DFT results

With optB88-vdW, we obtain for a slab model of the (100) surface of BaZn$_{2}$Sb$_{2}$ (roughly 13 angstroms thick, using the ordered phase's crystallographic axes) an electronic density of states near the Fermi level (within about 0.2 eV) of 0.383 states/eV per atom. With GGA-PBEsol, we obtain for Hf$_{5}$Fe$_{4}$Pd (P4/mmm, tetragonal) an electronic density of states near the Fermi level (within about 0.2 eV) of 0.484 states/eV per atom, a shear modulus (VRH average) of 74.52 GPa, a VRH-averaged elastic modulus E of 196.7 GPa, an elastic stiffness coefficient c$_{11}$ of 328.4 GPa, an elastic stiffness coefficient c$_{12}$ of 92.88 GPa and an elastic stiffness coefficient c$_{13}$ of 121.2 GPa. Calculations on a slab model of the (100) surface of Fe$_{3}$Ir (~8 Å thick ({0001} of the parent hexagonal lattice), outermost Fe replaced by Ru) with DFT-LDA yield an electronic density of states near the Fermi level (within about 0.2 eV) of 1.291 states/eV per atom, a DOS spin polarization near E$_{F}$ of 8.40 % and a maximum atom-resolved spin moment of 0.757 μB. Calculations on the (10$\bar{1}$0) face of Y$_{2}$MnGa$_{3}$ (P6$_{3}$/mmc, hexagonal) (9.5 Å thick film) with GGA-PBEsol yield an electronic density of states near the Fermi level (within about 0.2 eV) of 0.763 states/eV per atom, a DOS spin polarization near E$_{F}$ of -15.74 % and a maximum atom-resolved spin moment of 2.970 μB. With optPBE-vdW, we obtain for the (100) surface of YTe2 (P4/nmm) (11.0 Å film) (remark: doubtful) an electronic density of states near the Fermi level (within about 0.2 eV) of 0.446 states/eV per atom. Calculations on the (100) face of LaAu$_{2}$GaSn (P4/nmm, tetragonal) (9.1 Å thick film) with HSE06 hybrid DFT yield an electronic density of states near the Fermi level (within about 0.2 eV) of 0.467 states/eV per atom. Calculations on the (110) face of Nb$_{8}$Rh (I4/mmm, tetragonal) (6.8 Å thick film) with r2SCAN meta-GGA yield an electronic density of states near the Fermi level (within about 0.2 eV) of 1.109 states/eV per atom. With GGA-PBEsol, we obtain for La$_{3}$RhPt$_{2}$Sn$_{3}$ (P$\bar{6}$2m, hexagonal) an electronic density of states near the Fermi level (within about 0.2 eV) of 0.355 states/eV per atom, a shear modulus (VRH average) of 49.98 GPa, a VRH-averaged elastic modulus E of 129.7 GPa, an elastic stiffness coefficient c$_{11}$ of 163.6 GPa, an elastic stiffness coefficient c$_{12}$ of 62.88 GPa and an elastic stiffness coefficient c$_{13}$ of 84.52 GPa. With vdW-DF2, we obtain for the (311) face of L12 Pt$_{3}$Sn (4.8 Å thick film) an electronic density of states near the Fermi level (within about 0.2 eV) of 0.698 states/eV per atom. With HSE06 hybrid DFT, we obtain for the (001) face of Mg$_{6}$Ga$_{5}$Al (Immm, orthorhombic) (19.2 Å thick film) (remark: doubtful) an electronic density of states near the Fermi level (within about 0.2 eV) of 0.337 states/eV per atom. Calculations on the (110) face of Co$_{3}$CuAl$_{4}$ (P4/mmm, tetragonal) (6.0 Å thick film) with r2SCAN+rVV10 yield an electronic density of states near the Fermi level (within about 0.2 eV) of 0.691 states/eV per atom. With rev-vdW-DF2, we obtain for MgSc$_{3}$Ir$_{2}$ (P4/mmm, tetragonal) an electronic density of states near the Fermi level (within about 0.2 eV) of 0.453 states/eV per atom. With MS-PBEl, we obtain for the (001) face of UTcC$_{2}$ (Pnma, orthorhombic) (11.0 Å thick film) an electronic density of states near the Fermi level (within about 0.2 eV) of 1.405 states/eV per atom. Calculations on the (100) face of TaRh$_{2}$Zn (I4/mmm, tetragonal) (6.1 Å thick film) with BLYP yield an electronic density of states near the Fermi level (within about 0.2 eV) of 1.005 states/eV per atom. Calculations on the (10-10) surface of LaRh2 (P63/mmc) (13.9 Å film) with rev-vdW-DF2 yield an electronic density of states near the Fermi level (within about 0.2 eV) of 0.926 states/eV per atom. Calculations on the (100) face of RhAu$_{3}$Cu$_{4}$ (C2/m, monoclinic) (10.0 Å thick film) with HSE06 hybrid DFT yield an electronic density of states near the Fermi level (within about 0.2 eV) of 0.212 states/eV per atom. Calculations on the (101) SmCo2Ge2 surface (I4/mmm) (3.7 Å film) with GGA-PBEsol yield an electronic density of states near the Fermi level (within about 0.2 eV) of 2.716 states/eV per atom, a DOS spin polarization near E$_{F}$ of 57.55 % and a maximum atom-resolved spin moment of 5.580 μB. With DFT-LDA, we obtain for the (11$\bar{2}$0) face of Sc$_{3}$Zn$_{2}$Ga (P$\bar{3}$m1, trigonal) (9.3 Å thick film) an electronic density of states near the Fermi level (within about 0.2 eV) of 1.091 states/eV per atom. Calculations on the (001) surface of PdTeI (P42/mmc) (5.6 Å film) with rMS-RPBEl yield an electronic density of states near the Fermi level (within about 0.2 eV) of 0.676 states/eV per atom. With GGA-PBEsol, we obtain for the (100) face of HfZrCoSi$_{2}$ (I$\bar{4}$m2, tetragonal) (3.8 Å thick film) an electronic density of states near the Fermi level (within about 0.2 eV) of 1.024 states/eV per atom and a maximum atom-resolved spin moment of 0.000 μB. Calculations on the (110) face of Mg$_{2}$NiAg (P4/mmm, tetragonal) (15.2 Å thick film) with mBEEF yield an electronic density of states near the Fermi level (within about 0.2 eV) of 0.491 states/eV per atom. With BEEF-vdW, we obtain for the (110) surface of Sc2IrCo (Fm-3m) (4.4 Å film) (remark: doubtful: the cells may be in different spin or electronic states, so their differences needn't come from the stated change) an electronic density of states near the Fermi level (within about 0.2 eV) of 0.668 states/eV per atom. With DFT-LDA, we obtain for an isolated sheet of MnGeSe$_{4}$ (P2/m, monoclinic) (1 ML) an electronic density of states near the Fermi level (within about 0.2 eV) of 0.312 states/eV per atom, a DOS spin polarization near E$_{F}$ of -23.78 % and a maximum atom-resolved spin moment of 2.670 μB. Calculations on the (0001) face of MoPt$_{3}$Pd$_{3}$ (P6$_{3}$/m, hexagonal) (11.2 Å thick film) with vdW-DF3-opt2 yield an electronic density of states near the Fermi level (within about 0.2 eV) of 0.876 states/eV per atom. Calculations on the (001) face of WCr (P4/nmm, tetragonal) (6.0 Å thick film) with HSE06 hybrid DFT yield an electronic density of states near the Fermi level (within about 0.2 eV) of 0.767 states/eV per atom. Calculations on the (010) face of Ta$_{2}$WMo$_{2}$ (Fmm2, orthorhombic) (9.1 Å thick film) with DFT-LDA yield an electronic density of states near the Fermi level (within about 0.2 eV) of 0.797 states/eV per atom. Calculations on Y$_{5}$P$_{4}$S (I4/m, tetragonal) with DFT-LDA yield an electronic density of states near the Fermi level (within about 0.2 eV) of 0.183 states/eV per atom. With HSE06 hybrid DFT, we obtain for the (110) face of ordered Sr$_{1.5}$Ca$_{0.5}$Zn (P4mm, tetragonal) (8.1 Å thick film) (remark: doubtful) an electronic density of states near the Fermi level (within about 0.2 eV) of 0.768 states/eV per atom. Calculations on the (110) surface of ZrRuCoGa (F-43m) (8.6 Å film) with r2SCAN meta-GGA yield an electronic density of states near the Fermi level (within about 0.2 eV) of 0.548 states/eV per atom. Calculations on the (110) face of Ti$_{2}$NbPd (P4/mmm, tetragonal) (11.2 Å thick film) with DFT-LDA yield an electronic density of states near the Fermi level (within about 0.2 eV) of 1.350 states/eV per atom. Calculations on the (11$\bar{2}$0) face of Ti$_{4}$AlSiC$_{2}$ (P$\bar{6}$m2, hexagonal) (6.1 Å thick film) with HSE12 yield an electronic density of states near the Fermi level (within about 0.2 eV) of 0.347 states/eV per atom. Calculations on the (110) surface of CoPt2Ni (Pmm2) (4.3 Å film) with GGA-PBEsol yield an electronic density of states near the Fermi level (within about 0.2 eV) of 1.363 states/eV per atom, a DOS spin polarization near E$_{F}$ of -60.55 % and a maximum atom-resolved spin moment of 2.031 μB.